crystal & space group & method & strain at the best match to 4H-SiC(0001) that keeps its symmetry [%] & smallest cell that fits 4H-SiC(0001) within 2% [Å²] & strain at the best simple match to 4H-SiC(0001) that keeps its symmetry [%] & strain at the best simple match to 4H-SiC(0001) [%] \\
\hline
TiTaWGeC2 & P63mc & r²SCAN & 1.1 & 8 & 1.1 & 1.1 \\
LuNb$_2$O$_8$Rb$_3$ & P-3m1 & r²SCAN & 0.3 & 33 & 0.3 & 0.3 \\